Simulation summary

Q: What does r2SCAN+rVV10 give for the etch step (*Ge)SiH(OH)2 + HCl(g) → *GeH + SiHCl(OH)2(g) (HCl breaking the last Si-Ge back bond) on Ge(111), with one H on each top Ge atom (1.25 nm² cell)?
A: The length of the new Ge-H bond in the product is 1.54 Å.